Simulation summary

[r²SCAN] oxygen vacancy with an added hydrogen atom near the interface of orthorhombic HfO₂(100) deposited on amorphous SiO₂, 0.3 Å into the orthorhombic HfO2 from interface 1 (remark: one site in one model; shallow levels aren't counted; the passivant doesn't stay bonded at the defect; includes a wider rearrangement of the stack; its depth differs with its charge): favoured charge state with the Fermi level at the valence band edge of orthorhombic HfO₂ = 3 e, thermodynamically stable charge state at E_F = E_CBM of orthorhombic HfO₂ = -1 e